{"formula": "SiO(ads) on NiSi(111) with Ni/Si termination", "xc": "detailed balance with unit sticking on RPBE//rev-vdW-DF2", "remark": "the same calculation in rev-vdW-DF2 missed its lab check on binding energies", "log10 of the rate constant for desorption in s⁻¹ at 200 °C": -10.3, "log10 of the rate constant for desorption in s⁻¹ at 300 °C": -5.5, "log10 of the rate constant for desorption in s⁻¹ at 400 °C": -2.2}
{"formula": "B–Rb pair (neutral atoms, isolated)", "case": "minimum-energy electronic state among those found", "xc": "scalar-relativistic r²SCAN", "HOMO level at 0.125 Å separation [eV]": -3.72, "HOMO level at 0.15 Å separation [eV]": -3.70, "HOMO level at 0.2 Å separation [eV]": -3.75, "HOMO level at 0.25 Å separation [eV]": -3.79, "HOMO level at 0.3 Å separation [eV]": -3.43, "HOMO level at 0.35 Å separation [eV]": -3.04}
{"formula": "reaction CH2N* → CH2* + N* on Si-terminated ZrSi2(021) (axes c < a < b)", "xc": "r²SCAN+rVV10//rev-vdW-DF2", "remark": "the same calculation in rev-vdW-DF2 missed its lab check", "activation barrier relative to the adsorbed reactant [eV]": 0.83}
{"formula": "AlN (aluminium nitride)", "sg": "P63mc, hexagonal", "case": "ordered substitutional alloy with Y occupying 1/6 of the Al sites, wurtzite, charge-neutral Al5YN6 supercell, space group P31m", "xc": "PBEsol", "mean a-axis lattice parameter in terms of the host cell [Å]": 3.235, "average lattice constant ⟨c⟩ in terms of the host cell [Å]": 5.057}
{"formula": "hydrolytic Si–N scission by liquid H2O in a Si(NH2)2(OH)-NHSiH3 cluster representing silicon nitride", "case": "model with 3 extra explicit waters, reacting associatively in pure water", "xc": "B3LYP-D4/C-PCM", "remark": "this method missed its lab check; ωB97M-V's Si-N barriers are far below those from measured etch rates", "free energy rise between the two structures that determine the ωB97M-V barrier (25 °C) [kJ/mol]": 63.2}
{"formula": "cubic Sc2O3", "sg": "Ia-3", "case": "interstitial H, in its lowest form at each charge", "xc": "HSE06", "remark": "not checked against measurements", "lowest of the three principal elastic dipole components, charge -1, Fermi level pinned to the VBM (positive = lattice dilation) [eV]": 2.6, "middle of the three eigenvalues of the elastic dipole P, charge state q = -1, Fermi level pinned at the VBM, P > 0 for expansion [eV]": 5.0, "largest principal value of the elastic dipole tensor in charge state -1 with the Fermi level at the VBM (positive for lattice expansion) [eV]": 5.0}
{"formula": "oxygen vacancy, amorphous InGaZnO4, 3 K/ps cooling", "case": "168-atom supercell, sample 7", "xc": "HSE06", "remark": "a learned potential made the glass; not checked against measurements; the RPA puts such levels lower in energy", "thermodynamic (+2/0) level measured downwards from the conduction band minimum, with the site optimized separately for each charge state [eV]": 0.15}
{"formula": "zincite (zinc(II) oxide)", "case": "N interstitial (N(i)), charge +1, spin 1, about Cs symmetry, nucleus: O with 4 Zn at 1.91 to 1.99 Å, 3.75 Å from the atom with the most spin, mean of 2 alike", "xc": "HSE06", "principal component of A(¹⁷O) with the smallest absolute value [MHz]": -1.17, "¹⁷O principal hyperfine coupling constant (middle by magnitude) [MHz]": -1.26, "¹⁷O A-tensor eigenvalue of largest magnitude [MHz]": -3.33, "A_iso^core(¹⁷O) [MHz]": 0.41}